{"formula": "Mo_Si substitutional defect at the (114) symmetric [1-10]-tilt grain boundary in C11b WSi2", "case": "substituting for Si 1.9 Å from the boundary plane, one solute atom per 0.82 nm²", "xc": "r2SCAN", "remark": "not checked against measurements", "bulk-to-segregation-site energy difference for the solute, substitutional in bulk WSi2 as reference (negative = exothermic segregation) [eV]": -1.34}